Simulation summary

VSb(PO4)2 in #11, at a temperature of 300 K
functional: r2SCAN+U
phonon thermal conductivity: 3.4 W/(m·K)
k_L (no isotope scattering): 3.4 W/(m·K)
phonon thermal conductivity for a grain size of 100 nm: 2.6 W/(m·K)
thermal diffusivity α (lattice only): 1.6 mm²/s
C_V per unit volume: 2.12 MJ/(m³ K)
heat-capacity-weighted phonon–phonon linewidth in per cent of frequency: 2.0

CuInW2O8 in C2/c, at 300 K
functional: DFT (r2SCAN)
phonon thermal conductivity: 3.3 W/(m·K)
k_L (no isotope scattering): 3.3 W/(m·K)
phonon thermal conductivity for a grain size of 100 nm: 2.6 W/(m·K)
thermal diffusivity α (lattice only): 1.2 mm²/s
C_V per unit volume: 2.71 MJ/(m³ K)
heat-capacity-weighted phonon–phonon linewidth in per cent of frequency: 2.4

Eu2(CN2)Cl2 in #12, at a temperature of 300 K
functional: DFT (r2SCAN)
phonon thermal conductivity: 3.7 W/(m·K)
k_L (no isotope scattering): 3.7 W/(m·K)
phonon thermal conductivity for a grain size of 100 nm: 2.5 W/(m·K)
thermal diffusivity α (lattice only): 2.3 mm²/s
C_V per unit volume: 1.64 MJ/(m³ K)
heat-capacity-weighted phonon–phonon linewidth in per cent of frequency: 2.1

LaPaN2Te in I4mm, at 300 K
functional: DFT (r2SCAN)
κ_lat (a axis): 11 W/(m·K)
κ_L along b: 11 W/(m·K)
lattice thermal conductivity along the c axis: 2.1 W/(m·K)

Ge3SeS2 in P21/m, at 300 K
functional: r2SCAN+rVV10
κ_lat (a axis): 0.91 W/(m·K)
κ_L along b: 4.6 W/(m·K)
lattice thermal conductivity along the c axis: 0.80 W/(m·K)

La4N2S3 in #12, at a temperature of 300 K
functional: r2SCAN+rVV10
phonon thermal conductivity: 6.3 W/(m·K)
k_L (no isotope scattering): 6.3 W/(m·K)
phonon thermal conductivity for a grain size of 100 nm: 4.0 W/(m·K)
thermal diffusivity α (lattice only): 4.3 mm²/s
C_V per unit volume: 1.49 MJ/(m³ K)
heat-capacity-weighted phonon–phonon linewidth in per cent of frequency: 1.4

LaLuO3 (lanthanum lutetium oxide) in #62, at a temperature of 300 K
functional: DFT (r2SCAN)
phonon thermal conductivity: 2.8 W/(m·K)
k_L (no isotope scattering): 2.8 W/(m·K)
phonon thermal conductivity for a grain size of 100 nm: 2.0 W/(m·K)
thermal diffusivity α (lattice only): 1.2 mm²/s
C_V per unit volume: 2.39 MJ/(m³ K)
heat-capacity-weighted phonon–phonon linewidth in per cent of frequency: 4.1

green phase BaHo2CuO5, at a temperature of 600 K
functional: DFT (r2SCAN)
κ_lat (a axis): 2.4 W/(m·K)
κ_L along b: 2.7 W/(m·K)
lattice thermal conductivity along the c axis: 2.1 W/(m·K)

MgZnPtO4 in #74, at a temperature of 600 K
functional: DFT (r2SCAN)
κ_lat (a axis): 12 W/(m·K)
κ_L along b: 20 W/(m·K)
lattice thermal conductivity along the c axis: 12 W/(m·K)

LaMg2TaN4 in Pmn21, at 600 K
functional: DFT (r2SCAN)
phonon thermal conductivity: 4.2 W/(m·K)
k_L (no isotope scattering): 4.2 W/(m·K)
phonon thermal conductivity for a grain size of 100 nm: 2.8 W/(m·K)
thermal diffusivity α (lattice only): 1.6 mm²/s
C_V per unit volume: 2.55 MJ/(m³ K)
heat-capacity-weighted phonon–phonon linewidth in per cent of frequency: 2.6

Ca3PbH2 in Cmcm, at 300 K
functional: DFT (r2SCAN)
κ_lat (a axis): 1.9 W/(m·K)
κ_L along b: 1.8 W/(m·K)
lattice thermal conductivity along the c axis: 3.0 W/(m·K)

LiAsF6 in R-3, at 300 K
functional: DFT (r2SCAN)
κ_lat (a axis): 1.9 W/(m·K)
κ_L along b: 1.9 W/(m·K)
lattice thermal conductivity along the c axis: 2.1 W/(m·K)

CuAl2O4 in Cm, at 300 K
functional: DFT (r2SCAN)
κ_lat (a axis): 4.3 W/(m·K)
κ_L along b: 4.2 W/(m·K)
lattice thermal conductivity along the c axis: 3.9 W/(m·K)

Al2MoO6 in #136, at a temperature of 600 K
functional: DFT (r2SCAN)
κ_lat (a axis): 5.8 W/(m·K)
κ_L along b: 5.8 W/(m·K)
lattice thermal conductivity along the c axis: 4.9 W/(m·K)

ZnCoTi(PO4)3 in #161, at a temperature of 300 K
functional: r2SCAN+U
κ_lat (a axis): 1.9 W/(m·K)
κ_L along b: 1.9 W/(m·K)
lattice thermal conductivity along the c axis: 1.7 W/(m·K)

Na6WO6 in #148, at a temperature of 300 K
functional: DFT (r2SCAN)
phonon thermal conductivity: 3.5 W/(m·K)
k_L (no isotope scattering): 3.5 W/(m·K)
phonon thermal conductivity for a grain size of 100 nm: 2.8 W/(m·K)
thermal diffusivity α (lattice only): 1.3 mm²/s
C_V per unit volume: 2.64 MJ/(m³ K)
heat-capacity-weighted phonon–phonon linewidth in per cent of frequency: 2.8

AgGeSiP3 in #8, at a temperature of 300 K
functional: DFT (r2SCAN)
κ_lat (a axis): 8.7 W/(m·K)
κ_L along b: 14 W/(m·K)
lattice thermal conductivity along the c axis: 8.9 W/(m·K)

YCr(BO3)2 in #148, at a temperature of 600 K
functional: r2SCAN+U
κ_lat (a axis): 6.4 W/(m·K)
κ_L along b: 6.4 W/(m·K)
lattice thermal conductivity along the c axis: 5.1 W/(m·K)

AuP in #74, at a temperature of 600 K
functional: DFT (r2SCAN)
phonon thermal conductivity: 5.9 W/(m·K)
k_L (no isotope scattering): 5.9 W/(m·K)
phonon thermal conductivity for a grain size of 100 nm: 4.0 W/(m·K)
thermal diffusivity α (lattice only): 3.4 mm²/s
C_V per unit volume: 1.75 MJ/(m³ K)
heat-capacity-weighted phonon–phonon linewidth in per cent of frequency: 3.9

monoclinic SiAs in C2/m, at 300 K
functional: r2SCAN+rVV10
κ_lat (a axis): 7.2 W/(m·K)
κ_L along b: 56 W/(m·K)
lattice thermal conductivity along the c axis: 10 W/(m·K)

PbGaO(BO3) in #62, at a temperature of 300 K
functional: DFT (r2SCAN)
κ_lat (a axis): 2.5 W/(m·K)
κ_L along b: 4.3 W/(m·K)
lattice thermal conductivity along the c axis: 3.1 W/(m·K)

Cu3VSeS3 in #160, at a temperature of 600 K
functional: DFT (r2SCAN)
κ_lat (a axis): 3.8 W/(m·K)
κ_L along b: 3.8 W/(m·K)
lattice thermal conductivity along the c axis: 4.2 W/(m·K)

BaSn3S6 in P21/m, at 300 K
functional: r2SCAN+rVV10
κ_lat (a axis): 1.0 W/(m·K)
κ_L along b: 1.7 W/(m·K)
lattice thermal conductivity along the c axis: 1.2 W/(m·K)

stannite CuZn2GaSe4, at a temperature of 600 K
functional: DFT (r2SCAN)
κ_lat (a axis): 4.0 W/(m·K)
κ_L along b: 4.0 W/(m·K)
lattice thermal conductivity along the c axis: 4.4 W/(m·K)